[r2SCAN+rVV10] IrSF (R3m, rhombohedral): field gradient Vzz (S) = -12.1 ×10²¹ V/m², field gradient's asymmetry (S) = 0.00, quadrupole coupling size (S) = 20.2 MHz, highest NQR line (S) = 10.1 MHz, field gradient Vzz (F) = -3.17 ×10²¹ V/m², field gradient's asymmetry (F) = 0.00
[r2SCAN+rVV10] C₁₀H₁₁CoNO₈ (P2₁, monoclinic): field gradient Vzz (N) = -7.89 ×10²¹ V/m², field gradient's asymmetry (N) = 0.36, quadrupole coupling size (N) = 3.90 MHz, highest NQR line (N) = 3.28 MHz, field gradient Vzz (Co) = -9.89 ×10²¹ V/m², field gradient's asymmetry (Co) = 0.69
[r²SCAN] chalcopyrite magnesium germanium phosphide: field gradient Vzz (Mg) = 1.05 ×10²¹ V/m², field gradient's asymmetry (Mg) = 0.00, quadrupole coupling size (Mg) = 5.06 MHz, highest NQR line (Mg) = 1.52 MHz, field gradient Vzz (Ge) = 0.50 ×10²¹ V/m², field gradient's asymmetry (Ge) = 0.00
[r²SCAN] CsKSnF6 (P312): field gradient Vzz (Cs) = -0.70 ×10²¹ V/m², field gradient's asymmetry (Cs) = 0.00, quadrupole coupling size (Cs) = 0.058 MHz, highest NQR line (Cs) = 0.012 MHz, field gradient Vzz (K) = 2.41 ×10²¹ V/m², field gradient's asymmetry (K) = 0.00